Simulation summary

Q: What does hybrid DFT (HSE06) give for the F$_{\mathrm{O}}$-F$_{\mathrm{i}}$ associate in α-quartz SiO$_2$ (defect charge -1, electron spin 1/2, point symmetry ~C1) (remark: this charge is never the stable one)?
A: The total spin population on the F atoms is 0.16 electrons, the total spin population on the O atoms is 0.22 electrons and the total spin population on the Si atoms is 0.62 electrons.

Q: What does DD-PBE0 on HSE06 geometries give for the Zn$_{\mathrm{Si}}$-F$_{\mathrm{i}}$ associate in Si (charge state 0, total spin 1/2, point group approx. Cs)?
A: The total spin population on the F atoms is 0.02 electrons, the total spin population on the Si atoms is 0.87 electrons and the total spin population on the Zn atoms is 0.12 electrons.

Q: What does hybrid DFT (HSE06) give for the F$_{\mathrm{O}}$-N$_{\mathrm{O}}$ associate in monoclinic HfO$_2$ in P2$_1$/c (-1 charge state, spin-1/2, at O sites with 4 and 3 Hf neighbors at average distances of 2.20 and 2.08 Å respectively, near-C1 symmetry)?
A: The total spin population on the F atoms is 0.01 electrons, the total spin population on the Hf atoms is 0.64 electrons, the total spin population on the N atoms is 0.00 electrons and the total spin population on the O atoms is 0.35 electrons.

Q: What does hybrid DFT (HSE06) give for the F$_{\mathrm{O}}$-V$_{\mathrm{O}}$ associate in ZrHfO$_4$ in Pc (polar orthorhombic phase, Hf and Zr in alternate (001) planes, charge 0, spin 1/2, on the O site with 2 Hf and 1 Zr at a mean 2.11 Å and the O site with 2 Hf and 2 Zr at a mean 2.19 Å, about C1 symmetry)?
A: The total spin population on the F atoms is 0.01 electrons, the total spin population on the Hf atoms is 0.33 electrons, the total spin population on the O atoms is 0.28 electrons and the total spin population on the Zr atoms is 0.39 electrons.

Q: What does r2SCAN on HSE06 geometries give for the N$_{\mathrm{O}}$-F$_{\mathrm{i}}$ associate in bixbyite In$_2$O$_3$ (defect charge -1, electron spin 1/2, point symmetry ~C1) (remark: a lower, rearranged state exists)?
A: The total spin population on the F atoms is 0.00 electrons, the total spin population on the In atoms is -0.01 electrons, the total spin population on the N atoms is 0.83 electrons and the total spin population on the O atoms is 0.18 electrons.

Task: estimate the hybrid DFT (HSE06) result for a vacancy of Ga next to interstitial F in wurtzite GaN in P63mc (charge -1, spin 1/2, about C1 symmetry).
Answer: total spin population on the F atoms 0.02 electrons, total spin population on the Ga atoms -0.01 electrons and total spin population on the N atoms 0.99 electrons

Task: estimate the DD-PBE0 on HSE06 geometries result for the F$_{\mathrm{O}}$-F$_{\mathrm{i}}$ associate in ZnGaInO$_4$ in P2/m (row-ordered Ga/Zn, q = +1, S = 1/2, O site coordinated by 2 Ga and 2 Zn (mean distance 1.99 Å), approximately C1 symmetry).
Answer: total spin population on the F atoms 0.02 electrons, total spin population on the Ga atoms -0.01 electrons, total spin population on the In atoms 0.00 electrons, total spin population on the O atoms 0.99 electrons and total spin population on the Zn atoms 0.01 electrons